- C₆H₁₀Cl₄N₄Sn (P1̄, #2): rVV10 (remark: doubtful) CBM effective mass 2.94 m₀
- Be₂Mg₃Se₂Te₃ (R3m, #160): SCAN+rVV10 CBM effective mass 0.25 m₀
- CIN (R3m), at 1 GPa: r2SCAN+D3(BJ)-ATM+SOC CBM effective mass 0.89 m₀
- W3MoO12 (Pmm2): r2SCAN (remark: doubtful) CBM effective mass 0.27 m₀
- tetragonal O₃SrZr, at 3 GPa: HSE06 CBM effective mass 0.64 m₀
- PbMgSe2 (Amm2), on the lattice of PbCdSe2: rev-vdW-DF2 CBM effective mass 0.36 m₀
- Na₃O₄Re (Imm2, #44): HSE06 (remark: doubtful) CBM effective mass 4.82 m₀
- As₄CaMg₅ (P3̄m1, #164), +2% biaxial strain in the (0001) plane: r2SCAN (remark: doubtful: the k-points may have missed a band edge, or a crossing of bands) CBM effective mass 0.41 m₀